Simulation summary

saddle-point configuration for an inward N hop at the Rh(100) surface, the most weakly bound atom of an adsorbed layer of 5.2 N atoms/nm² (3 per cell), with the others left on the surface, between its most stable site on the surface and that up to 2.15 Å deep by rev-vdW-DF2 => N vibrational frequency (lower of two transverse modes, frozen lattice) 541 1/cm, wavenumber ν̃ of the higher of two localised N modes across the path in a static lattice 746 1/cm
transition-state structure for N diffusing into ScSi(010) (Sc termination), axes c < a < b, the most weakly bound atom of an adsorbed layer of 5.2 N atoms/nm² (3 per cell), with the others left on the surface, between its most stable site up to 2.15 Å deep and that 2.15 to 4.3 Å deep by rev-vdW-DF2 => N vibrational frequency (lower of two transverse modes, frozen lattice) 569 1/cm, wavenumber ν̃ of the higher of two localised N modes across the path in a static lattice 589 1/cm